Compound & Symmetry & Functional & Net moment [μB/atom] \\
\hline
P2Rh2Sr & No. 139 & GGA-PBEsol & 0.0 \\